First-principles data

Q: What does r2SCAN+rVV10 give for I-42d CuAlSe2(110) on F-43m BeTe(110)?
A: The work of separation (WoS) is 1.16 J/m^2, the d_min across the interface is 2.21 Å and the interface dipole Δ is 0.12 eV.